{"formula": "Mn2AuS4", "sg": "Fd-3m", "case": "Cu substituting for Au, 1 in 4", "xc": "PET-OMat-S (machine-learned potential)", "substitution energy [eV]": -0.8}
{"formula": "monoclinic Sn4Ge4Se5Te3", "sg": "Pm", "case": "two-dimensional crystal, 1 layer", "xc": "MS1", "remark": "doubtful: it includes the strain energy of another functional's geometry", "formation energy [eV/atom]": -0.2}
{"formula": "rhombohedral Ga4InAs3Sb2", "sg": "R3m", "case": "(11-20)-oriented surface, 8.4 Å film", "xc": "PET-OMAD-S (machine-learned potential)", "surface energy [J/m2]": 0.5}
{"formula": "monoclinic Bi2Sr2O2Te3", "sg": "C2/m", "case": "neutral point defect Bi_Sr, 27-atom cell", "xc": "r²SCAN", "calculated widest gap near the Fermi level [eV]": 1.070, "calculated gap between filled and empty levels [eV]": 0.000}